DFT results

| compound | system | method | remark | F 1s XPS peak position on a Fermi-referenced binding-energy scale calibrated with one measured line [eV] |
|---|---|---|---|---|
| bare NiSi(010), in the setting Pnma, whose b is the shortest axis | F atom (bonded to Si of the surface) of reacted MoF6 (split into F4Mo (on Ni and Si) and 2 × F (on Si)), coverage 0.89 per nm² | PBEsol ΔSCF on r2SCAN+rVV10 geometries | its lab check passed, but had no case like this; the thin slab distorts; the surface is metastable, as it has a lower form; other products may be lower | 685.04 |